Hf1 Mg1 Sc1 (space group P3m1) | PET-MAD-S 1.6 (machine-learned potential) | elastic constant C44: 20.63 GPa | Poisson's ratio (Hill average): 0.312 | longitudinal speed of sound in a polycrystal: 3.855 km/s | transverse speed of sound in a polycrystal: 2.016 km/s | elastic Debye temperature: 234.8 K
Cd3In2GaP3Se3 (space group Cm) | PET-OMat-S (machine-learned potential) | volume: 26.9 Å³/atom